{"formula": "Cu2Ta3NbO11", "sg": "Cc", "case": "temperature: 300", "xc": "r²SCAN+U", "average κL at room temperature without isotope scattering (r2SCAN+U, phonon BTE) [W m⁻¹ K⁻¹]": 2.13, "relative weight of four-phonon processes in the scattering of heat-conducting phonons at room temperature (r2SCAN+U Boltzmann transport) [%]": 17.1, "phonon mean free path at 50% cumulative lattice thermal conductivity at room temperature (BTE, r2SCAN+U) [nm]": 6.1}
{"formula": "Cu₃TiTa₃O₁₁", "sg": "C2, monoclinic", "case": "temperature: 300", "xc": "r²SCAN+U", "average κL at room temperature without isotope scattering (r2SCAN+U, phonon BTE) [W m⁻¹ K⁻¹]": 1.89, "relative weight of four-phonon processes in the scattering of heat-conducting phonons at room temperature (r2SCAN+U Boltzmann transport) [%]": 12.2, "phonon mean free path at 50% cumulative lattice thermal conductivity at room temperature (BTE, r2SCAN+U) [nm]": 10.3}